Calculated properties

Compound & Symmetry & Functional & Remark & Electron effective mass [m₀] \\
\hline
monoclinic Ga$_2$Si$_2$Se$_7$ & C2/m, No. 12 & SCAN & doubtful: the gap is so narrow that the bands may be inverted & 0.51 \\